First-principles data

According to DFT (PBE), TaRuCuCo [Pmmm] (at 7.5 GPa) has a volume of 13.0 Å³/atom. According to PET-OMat-S+D3(BJ) (machine-learned potential), WMo3S5Se3 [Pm] has a volume of 18.4 Å³/atom.